the gas-phase reaction e + PCl2Br → PCl2 + Br⁺ + 2e was studied in ωB97M-V//ωB97X-D3(BJ) (remark: not checked against measurements), where its reaction threshold energy from thermochemistry at 0 K equals 14.29 eV.